First-principles data

formula  space group  functional  result
MgFeSi2O6  #15  r²SCAN+U  mean spins with what they induce (Fe) 4 μB
Ba2Cu2SbO6  #12  r2SCAN meta-GGA  mean spins with what they induce (Cu) 0.50 μB